r²SCAN+rVV10 predicts that the band of the O-H stretch of OH bonded to Si (one mode per cell) at the reacting site after the step O-SiMe3* + AlCl3 → O-AlCl2* + SiMe3Cl (earlier: SiMe3(NMe2) binds at O-H and loses NMe2 as HNMe2) on low-cristobalite SiO2(101) (single-silanol coverage: 4.9 nm⁻²) (1.6 nm² per periodic cell) (remark: such values missed their lab check in r2SCAN+rVV10; the product may have lower forms) has a harmonic frequency of 3798 1/cm, an anharmonic frequency (Morse estimate) of 3610 1/cm and an ω_harm (D in place of H) of 2766 1/cm.